First-principles data

Compound, Space group, Functional, Atomic volume [Å3/atom]
tetragonal Li11Sr, I41/amd, r2SCAN, 24.3
tetragonal Fe4Co, I4/mmm, r²SCAN+rVV10, 11.4
orthorhombic Sc3Ni6Pb5, Immm, r2SCAN, 18.1
orthorhombic MgZr31Ga16, Fmm2, r2SCAN, 20.4
orthorhombic Nb36MnSi23, Pmm2, r2SCAN, 15.9
orthorhombic W3B2, Cmmm, r2SCAN, 11.5
orthorhombic Ca3Pd6Bi5, Pmmn, r2SCAN, 23.1
orthorhombic La3PtSn, Pnma, r²SCAN+rVV10, 31.5